Simulation summary

*AlH₂F → *AlH₂ + *F on RuAl(100) (Al-terminated) | rev-vdW-DF2 | Al-F distance in the transition state (breaking bond): 3.31 Å | magnitude of the transition state's imaginary frequency (rigid slab): 97 cm-1 | net Bader charge on the adsorbate in the transition state: -1.81 e | zero-point correction to the forward barrier: -0.03 eV
surface reaction AlF₂* → AlF* + F* on the Al-terminated γ-TiAl(110) surface | rev-vdW-DF2 | Al-F distance in the transition state (breaking bond): 3.34 Å | magnitude of the transition state's imaginary frequency (rigid slab): 104 cm-1 | net Bader charge on the adsorbate in the transition state: -1.21 e | zero-point correction to the forward barrier: -0.02 eV